Computed values

KNaV2O6 in C2/c by r²SCAN+U -> calculated minimum direct band gap 3.66 eV
YOBr in I4/mmm by r²SCAN+D4 -> cell volume per atom 23.2 Å³/atom
AgCrP2Se6 in C2 by PBE -> calculated band gap Eg 0.83 eV
wurtzite MgS in P63mc by PBE -> formation energy -1.44 eV atom⁻¹ [expt.: MgS (niningerite, Fm-3m): formation enthalpy = -348 kJ/mol (298.15 K)]
BaTb2O4 in Pnma by r²SCAN+rVV10 -> cell volume per atom 15.6 Å³/atom
NaSrFe2O6 in R3 by r2SCAN (remark: the magnetic order is undecided) -> largest atomic magnetic moment 2.48 μB, Js 0.10 T
K2MnCl6 in Fm-3m by r²SCAN+U+rVV10 -> largest atomic magnetic moment 3.15 μB, Js 0.00 T, energy gain of the FM state over the most stable alternative spin configuration -5 meV per magnetic atom
MnClF in Pmmn by r²SCAN+rVV10 -> largest atomic magnetic moment 4.14 μB, Js 0.00 T, energy gain of the FM state over the most stable alternative spin configuration -35.2 meV per magnetic atom
CaCoO2 in I-42d by r²SCAN+U -> largest atomic magnetic moment 2.48 μB, Js 0.00 T, energy gain of the FM state over the most stable alternative spin configuration -7.3 meV per magnetic atom
K4Hf3Sn2S10 in P-1 by r²SCAN+rVV10 -> mass of sulfur liberated in step 1 relative to initial sample mass 5.1 %
Ti3Fe4Co8 in Pm-3m by r2SCAN -> largest atomic magnetic moment 3.02 μB, Js 1.24 T, absolute DOS spin polarization at EF 64 %, energy gain of the FM state over the most stable alternative spin configuration 134 meV per magnetic atom
braggite (PdPt3S4) by HSE06 -> calculated minimum direct band gap 1.32 eV
KPtF6 in R-3 by r2SCAN -> mass density 5.04 g/cm3, decomposition energy ΔEd (compound minus competing phases) -54 meV atom⁻¹, atomization energy per atom 3.41 eV atom⁻¹, D(EF) 0.76 per eV per atom
Pd3Cd in I4/mmm, spin polarization neglected by r2SCAN -> cell volume per atom 15.9 Å³/atom
La2Ni3Rh in R-3m, element: H by PBE -> calculated Eg after H filling 0.00 eV
Cs6Cr5S8 in I4mm by r2SCAN -> formation energy -1.10 eV atom⁻¹
Zr3Be5Zn in P-6m2 by r2SCAN -> formation energy -0.20 eV atom⁻¹
K6PBr3 in R-3 by r2SCAN -> mass density 1.87 g/cm3, decomposition energy ΔEd (compound minus competing phases) 74 meV atom⁻¹, atomization energy per atom 2.51 eV atom⁻¹
SrLaCoMnO6 in Cm by r²SCAN+U -> largest atomic magnetic moment 2.91 μB, Js 0.00 T, energy gain of the FM state over the most stable alternative spin configuration -1 meV per magnetic atom
TiRhP in Pnma, no spin by r2SCAN -> formation energy -1.25 eV atom⁻¹
RbFeF3 in P4/mmm by r²SCAN+rVV10 -> magnetic moment per atom 0.00 μ_B/atom [expt.: RbFeF3 (phase not stated): saturation moment per atom = 0.103 μB (1.46 K, weak spontaneous moment)]
BeMnF4 in I41/amd, element: Mn by PBEsol+U+V -> average Hubbard interaction ⟨U⟩ by the linear-response (LR) method 5.60 eV, average metal–ligand intersite Hubbard V from linear response 1.18 eV, d-state share of the valence band edge calculated with PBEsol+U+V 53 %
V3Tc2F15 in P1 by r²SCAN+U -> cell volume per atom 13.0 Å³/atom
LaOBr in R-3m by r²SCAN+rVV10 -> formation energy -3.21 eV atom⁻¹